DFT results

With TPSS, we obtain for rock-salt ZnS in Fm-3m (remark: doubtful: it includes the strain energy of another functional's geometry) an energy relative to the P63mc (form 1) structure of 229.3 meV/atom.